rhombohedral DyGa3Ge3 [R3, #146] (temperature: 300) was studied in a constant relaxation time in r2SCAN, where its Seebeck coefficient without doping at 300 K equals -28 μV/K.